HSE06 gives the aluminum-germanium pair (Al_Zr–Ge_Zr) in baddeleyite (ZrO2) (charge 0, spin 1/2, about C1 symmetry, nucleus: Zr with 7 O at 2.03 to 2.29 Å, 2.21 Å from the atom with the most spin) (remark: a lower, rearranged state exists; the isotropic part is numerically unsure by about 3 MHz; the isotropic part lacks core polarization) an isotropic ⁹¹Zr HFCC of 4.12 MHz.
DD-PBE0 on HSE06 geometries predicts that substitutional platinum on the hafnium site in ordered Hf0.5Zr0.5O2 (Pc, no. 7) (polar orthorhombic phase, Hf and Zr in alternate (001) planes, charge -3, spin 1/2, about C1 symmetry, nucleus: Zr with 7 O at 2.02 to 2.33 Å and 1 Pt at 2.77 Å, 2.77 Å from the atom with the most spin) (remark: hardly checked against measurements for such a metal; this charge is never the stable one; the isotropic part is numerically unsure by about 3 MHz; the isotropic part lacks core polarization) has an isotropic ⁹¹Zr HFCC of 2.96 MHz.